First-principles data

| formula | case | method | remark | NQCC C_Q for ¹⁷O [MHz] | quadrupolar asymmetry |
|---|---|---|---|---|---|
| low-density amorphous InGaZnO₄ (5.24 g/cm³) | O atom (neighbours Ga at 1.87 Å (which has 4 O), Zn at 1.89 Å (3 O), Zn at 2.06 Å (4 O), Zn at 2.12 Å (4 O); 3.26 Å from the defect) at an O vacancy (charge +2; the missing O was bonded to 2 Ga and 2 Zn; nearest metals Zn at 1.8 Å, Zn at 2.5 Å, Ga at 2.5 Å, Ga at 2.6 Å and Zn at 3.5 Å) | LAK on r2SCAN geometries | such values missed their lab check; a learned potential made the glass; includes a lasting rearrangement of the glass; the sign means little, as η is near 1 | 2.54 | 0.92 |